## hexagonal ScMnSi (P-62m, #189)
r2SCAN results
D_calc: 4.30 g cm⁻³
decomposition energy ΔEd (compound minus competing phases): 8 meV/atom
cohesive energy of the solid: 4.65 eV/atom
electronic DOS g(EF): 0.56 per eV per atom
measured: density = 4.44 g/cm³ (Fe2P type, X-ray density, X-ray diffraction)